We ran r²SCAN molecular dynamics on one impact of a neutral 75 eV Ar atom on reconstructed clean β-Si₃N₄(0001) (normal incidence, aimed 0.1 Å from the highest Si atom, along a line passing 0.10 Å from Si 0.6 Å below the top and 1.66 Å from N at the top, slab at 0 K) (remark: one trajectory, not a mean) and found that its shortest distance reached between the projectile and any nitrogen atom is 1.87 Å, its shortest distance reached between the projectile and any silicon atom is 1.23 Å, its maximum Si recoil energy in the slab is 41.90 eV and its maximum N recoil energy in the slab is 17.49 eV.